[TASK on r2SCAN geometries] ZnO (P63mc) with Sr on 2.78% of the Zn sites (1.2×10²¹ cm⁻³), periodic array of neutral dopants, at the undoped r2SCAN lattice, no spin-orbit coupling (remark: not checked against measurements): host-band free-carrier density normalised to the dopant density = 0.00
[PBE0-D3(BJ)//ωB97X-D3(BJ)] gas-phase abstraction Ir(MeCp)(chd) + H → Ir(cyclo[C(CH2)CHCHCHCH])(chd) + H2, chd: 1,3-cyclohexadiene (remark: the same calculation in ωB97M-V missed its lab check on transition metals' reaction enthalpies): enthalpy change from reactants to products at 298 K = -43.5 kJ/mol
[RPBE on r2SCAN geometries] Cu (Fm-3m, no. 225), lead on the copper sublattice at the γus configuration for (110) slip by 1/2[1-10] (remark: not checked against measurements): segregation energy at the site closest to the fault plane (negative = bound) = -0.321 eV
[r2SCAN] amorphous oxide of In and Zn in the atomic ratio 1:3, 15 O atoms (those within 4 Å of the defect) at an O vacancy holding two H (charge 0; as two H on metals; the missing O was bonded to 3 In and 1 Zn; nearest metals In at 2.1 Å, Zn at 2.1 Å, In at 2.2 Å, In at 2.6 Å and Zn at 2.9 Å) (remark: not checked against measurements; a learned potential made the glass): initial-state ⟨EB(defect) − EB(no defect)⟩ for the O 1s level of the same atoms = -0.04 eV
[rev-vdW-DF2//r2SCAN+rVV10] SiMe3Cl adsorbed on bare bixbyite Y2O3(111), adsorbed without dissociation, 0.52/nm² (remark: not checked against measurements; at best metastable, as a reacted form is lower in r2SCAN+rVV10): E_slab+ads − E_slab − E_ads,free = -0.96 eV
[DD-PBE0 + transition-state theory with r2SCAN prefactors] a-Ga2O3 containing one V_O, sample mean (remark: a learned potential made the glass; not checked against measurements): common logarithm of the defect's diffusion coefficient in cm² s⁻¹, charge state +2, 100 °C = -25.1, common logarithm of the defect's diffusion coefficient in cm² s⁻¹, charge state +2, 200 °C = -20.0, common logarithm of the defect's diffusion coefficient in cm² s⁻¹, charge state +2, 300 °C = -16.7, common logarithm of the defect's diffusion coefficient in cm² s⁻¹, charge state +2, 400 °C = -14.4
[RPBE ΔSCF on r2SCAN+rVV10 geometries] bare (110) face of RuAl, surface Ru atom (bonded to H, 6 Al and 4 Ru; 0.1 Å above the adsorbate-free surface's top heavy atom; one of 2 alike) beside intact adsorbed GaEt3, at a coverage of 1.00/nm² (remark: its lab check passed, but had no case like this; partly dissociated, with a bond stretched by over 18%; at best metastable, as a reacted form is lower): ruthenium 3d5/2 core-electron binding energy shift (ΔCEBE) from the same level in the substrate = -0.11 eV
[rev-vdW-DF2] bare (101) surface of anatase TiO2, ordered monolayer of the alcohol C18H38O (R-OH → RO* + H*, R = octadecyl, H* on a surface anion), 2.58 molecules/nm², 1 per cell (remark: not checked against measurements; protons moved, so the layer isn't quite the equation's product): energy of reaction per attached molecule starting from the unfunctionalised substrate and the gas (negative if downhill) = -2.40 eV, monolayer formation energy per unit area from the uncoated surface and the gas (negative if favourable) = -6.2 eV/nm²
[CCSD(T)//ωB97X-D3(BJ)] gaseous SiHFBr2, name: dibromofluorosilane (remark: not checked against measurements): adiabatic electron affinity (AEA) = 0.63 eV, vertical detachment energy of the anion = 2.62 eV
[r2SCAN] an extra Bi atom in amorphous SiO2, charge 0, mean over cells (remark: a learned potential made the glass): Bader charge of Bi in the initial state of the migration = 0.12 e, initial-state total magnetic moment for migration = 3 μ_B, dNN(Bi) in the initial state of migration = 3.42 Å, E_strain of the glass (initial state of migration) = 0.03 eV
[LAK on r2SCAN geometries] a-InGaZnO4 at a low density of 5.53 g/cm³, Ga atom (bonded to 4 O; 2.71 Å from the defect) at an O vacancy holding two H (charge 0; as two H on metals; the missing O was bonded to 1 In, 1 Ga and 1 Zn; nearest metals Zn at 2.6 Å, In at 2.6 Å, Ga at 2.7 Å, Zn at 2.9 Å and Zn at 3.2 Å) (remark: such values missed their lab check; a learned potential made the glass): ⁷¹Ga C_Q = 23.6 MHz
[LDA] wurtzite GaN with Zn on 8.33% of the cation sites and Si on 8.33% of the cation sites, (0001) film at -2% biaxial strain, one quasi-random Ga40Zn4Si4N48 cell, single domain (remark: the same calculation in r2SCAN+rVV10 missed its lab check): out-of-plane d33,f of a substrate-clamped film = 1.27 pm/V
[PBE0-D3(BJ)//ωB97X-D3(BJ)] gas-phase silylation Ir(EtCp)(chd) + SiH4 → Ir(SiH3)(chd) + EtCpH, EtCpH: 1-ethylcyclopentadiene, chd: 1,3-cyclohexadiene (remark: not checked against measurements): enthalpy change from reactants to products at 298 K = 202.3 kJ/mol
[r2SCAN] amorphous oxide of Ga and Zn in the atomic ratio 5:1, Ga atom (bonded to 4 O; 3.76 Å from the defect) at interstitial H (charge -1; as a hydroxyl; nearest metals Ga at 2.5 Å, Ga at 2.6 Å, Ga at 2.6 Å, Ga at 2.7 Å and Ga at 2.8 Å) (remark: not checked against measurements; a learned potential made the glass; metals trap two of the electrons, and in HSE06 such forms are almost never as stable as charge +1; without the cell's charged background, about 0.2 eV higher per unit of positive charge; with the core hole its sign may differ): Ga 1s BE shift (initial state only) vs. mean Ga BE of the defect-free film = -0.26 eV, change in the atom's initial-state Ga 1s binding energy on introducing the defect = 0.18 eV
[transition-state theory on HSE06-D3(BJ)//r2SCAN+rVV10 with a CCSD(T) cluster correction] amorphous SiO2 with a surface OH density of 4.1 nm⁻², etch step (*O)2SiF2 + HF(g) + MeOH(g) → (*O)SiF3 + *OH + CH3OH(g) (HF breaking the Si-O back bond, with MeOH as the proton's relay; once the site has reacted with 1 HF), Si site with initial bond lengths Si-F 1.57, 1.58 Å and Si-O 1.60, 1.61 Å, breaking the 1.61 Å bond, 1.45 nm² cell (remark: r2SCAN+rVV10 missed its lab check on barriers; a higher saddle may lie on the way; one patch of a glass that a learned potential made; one site of one small amorphous model; the products lie above the transition state; the surface is metastable, as it has a lower form): log10 of the rate constant in s⁻¹ for reaction from the adsorbed state at 25 °C = 1.2, log10 of the rate constant in s⁻¹ for reaction from the adsorbed state at 250 °C = 5.7, log10 of the rate constant in s⁻¹ for reaction from the adsorbed state at 600 °C = 8.0
[ωB97M-V//r2SCAN+rVV10] pristine wurtzite ZnO(10-10), reaction Zn* + 2 HCl(g) + 2 CH3CN(g) → Zn vacancy holding 2 H + ZnCl2(CH3CN)2(g) at a top Zn atom (originally bonded to 3 O), 1.34 nm² supercell (remark: not checked against measurements): energy change of the overall reaction per etched atom = -2.34 eV
[harmonic transition-state theory on r2SCAN+rVV10//rev-vdW-DF2] the reaction BH* → B* + H* on Mo(110) precovered with 23.2 B per nm², 1.12 nm² cell (remark: the same calculation in rev-vdW-DF2 missed its lab check on clean surfaces' barriers): 200 °C forward rate constant, log10(k/s⁻¹) = 11.9, 300 °C forward rate constant, log10(k/s⁻¹) = 12.1, 400 °C forward rate constant, log10(k/s⁻¹) = 12.2, log10 of the reverse reaction rate per site in s⁻¹ at unit coverages and 300 °C = 7.2
[r2SCAN] Sr-Cd compound SrCd2 (Imma, no. 74), r2SCAN-relaxed structure, a < b < c: mean Fermi velocity vF = 5.93 ×10⁵ m/s
[a collision-limit estimate on CCSD(T)//PBE0-D3(BJ)] gas-phase reaction [GaMe2I]2 → 2 GaMe2I (remark: not checked against measurements): upper-limit estimate of log10(k∞ / s⁻¹) at T = 200 °C = 8.3, upper-limit estimate of log10(k∞ / s⁻¹) at T = 300 °C = 10.1, upper-limit estimate of log10(k∞ / s⁻¹) at T = 400 °C = 11.4
[rev-vdW-DF2] the reaction CHCHCHCCH* → CHCHCH* + CHC* on Si-terminated IrSi(011) (axes b < a < c) (remark: this method missed its lab check): ETS − EIS, with the adsorbed reactant as initial state = 1.32 eV
[r2SCAN] amorphous In-Ga oxide (In:Ga = 3:1), In atom (bonded to 6 O; 3.54 Å from the defect) at interstitial H (charge -1; as a hydroxyl; nearest metals In at 2.6 Å, In at 2.6 Å, In at 2.6 Å, In at 2.8 Å and In at 3.1 Å) (remark: not checked against measurements; a learned potential made the glass; it may ionize in a larger cell; metals trap two of the electrons, and in HSE06 such forms are almost never as stable as charge +1; includes a lasting rearrangement of the glass; without the cell's charged background, about 0.2 eV higher per unit of positive charge; with the core hole its sign may differ): In 1s BE shift (initial state only) vs. mean In BE of the defect-free film = -0.22 eV, change in the atom's initial-state In 1s binding energy on introducing the defect = -0.10 eV
[r2SCAN] the Si adatom on Si/Zr-terminated CrB-type ZrSi(111), ideal cut, lowest-energy termination (remark: not checked against measurements; the path runs obliquely to this direction): Vineyard pre-exponential factor of the jump rate across [1-10] = 5.3 THz, TS imaginary frequency, magnitude, across [1-10] = 4.4 THz
[RPBE//r2SCAN+rVV10] NiCl2 (10-14), reaction Ni* + 2 Cl* + CH4(g) → Ni vacancy + NiCl(CH3)(g) + HCl(g) at a top Ni atom (originally bonded to 5 Cl), 1.44 nm² supercell (remark: r2SCAN+rVV10 missed its lab check on which materials etch; its electronic state is in doubt): energy change of the overall reaction per etched atom = 3.19 eV
[r2SCAN] amorphous oxide of In and Ga in the atomic ratio 1:5, O atom (bonded to 1 In and 2 Ga at 1.84 to 2.12 Å), no defects, quench #1 (remark: such values missed their lab check; a learned potential made the glass): ¹⁷O QCC (C_Q) = 6.85 MHz, electric field gradient asymmetry parameter = 0.20
[HSE06-D3(BJ)//r2SCAN+rVV10] (100) HfF4 with one additional HfF4 unit, ligand transfer F* + Hhfac → hfac* + HF, which hands hfac to the added Hf atom (originally bonded to 6 F), 1.52 nm² supercell (remark: r2SCAN+rVV10 missed its lab check on barriers; a lower path may exist): activation energy Ea, referenced to the adsorbed state = 0.80 eV, apparent activation barrier relative to the separated reactants = -0.31 eV, reverse barrier from the adsorbed products = 0.19 eV
[r2SCAN-D4//PBE0-D3(BJ)] gas-phase reaction AlCl2(O2CH) → AlHCl2 + CO2 (remark: not checked against measurements): reaction enthalpy change, ΔH_rxn (298 K) = 174.0 kJ/mol
[r2SCAN+rVV10] wz-GaN:Zn,Zr with 4.17% Zn and 4.17% Zr as percentages of all cation sites, fully relaxed, single Ga44Zn2Zr2N48 SQS: cell volume divided by the number of cation sites = 22.99 Å^3, c/a axial ratio = 1.623, average internal cell parameter u, in units of c = 0.3776
[PBEsol] α-MoSi2, Re-on-Mo substitution (ReMo) (remark: not checked against measurements): lowest principal elastic dipole moment (positive sign: defect expands the lattice) = -4.9 eV, middle principal value of the elastic dipole tensor Pij (positive = expands the crystal) = -0.7 eV, largest eigenvalue of the defect force-dipole tensor (positive when the defect expands the lattice) = -0.7 eV
[HSE06] in-layer S_int in 2H-WS2 (free-standing monolayer, εxx = εyy = +2%) (remark: the same atoms are lower as another defect; such sites, shapes and spins missed their lab check): N_↑ − N_↓ (q = +1) = 1 μ_B, N_↑ − N_↓ (q = 0) = 0.0 μ_B, N_↑ − N_↓ (q = -1) = 1 μ_B, N_↑ − N_↓ (q = -2) = 0.0 μ_B
[optB88-vdW//rev-vdW-DF2] cyclo[CH2CH2CH2CH2CH2]_ads → cyclo[CH2CH2CH2CH2CH]_ads + H_ads at the iridium (211) surface (remark: not checked against measurements): ΔrE for separately adsorbed species = -0.53 eV
[r2SCAN+rVV10] 4-monolayer MoS2 film in the AbA/BcB/CaC/AbA configuration, site letters run upward, cations lowercase and anions uppercase, doped between two symmetric gate electrodes, Fermi statistics at 300 K, nuclei fixed (remark: not checked against measurements): fraction of free carriers localised on layer 3 from the bottom at a hole concentration of 1×10¹³ cm⁻² = 0.45, fraction of free carriers localised on layer 4 from the bottom at a hole concentration of 1×10¹³ cm⁻² = 0.20, fraction of free carriers localised on layer 1 from the bottom at a hole concentration of 0.3×10¹³ cm⁻² = 0.05, fraction of free carriers localised on layer 2 from the bottom at a hole concentration of 0.3×10¹³ cm⁻² = 0.28, fraction of free carriers localised on layer 3 from the bottom at a hole concentration of 0.3×10¹³ cm⁻² = 0.47, fraction of free carriers localised on layer 4 from the bottom at a hole concentration of 0.3×10¹³ cm⁻² = 0.19
[r2SCAN+rVV10] HF/a-HfO2 at 0.8 HF adsorbed per nm², with 6.7 OH per nm² before adsorption, 1.20 nm² supercell (remark: a rebuilt layer, which a real surface needn't reach; one patch of a glass that a learned potential made): number of cleaved back bonds in the supercell = 1